Calculated properties

Q: What does r2SCAN+rVV10 give for TiN(001) on Al2O3(100) (β-gallia structure) (remark: this method failed a lab check: a work of adhesion's change between two substrates)?
A: The separation work is 0.500 J m⁻², the metal–substrate work of adhesion Wa (not exceeding 2σ_metal) is 0.504 J m⁻² and the contact angle (CA) is 136 °.